Simulation summary

NiSe4Y5 [I4/m, tetragonal], S-for-Se substitution (S_{Se}), 1/12 substitution | PET-OMat-S (machine-learned potential) | ΔE_sub -0.36 eV
HfMoO6V2 [R3, rhombohedral], Ti-for-vanadium substitution (Ti_{V}) (site 1 of 2), 1/8 substitution | vdW-DF-C09 (remark: doubtful: it includes the strain energy of another functional's geometry) | ΔE_sub -1.10 eV
AuInLaSr [F-43m, cubic], Ba-for-La substitution (Ba_{La}), 1/8 substitution | WC (remark: doubtful: it includes the strain energy of another functional's geometry) | ΔE_sub 0.02 eV
HfK2O6Ta [Fm-3m, cubic], Cs-for-K substitution (Cs_{K}), 1/8 substitution | r2SCAN+SOC | ΔE_sub 1.25 eV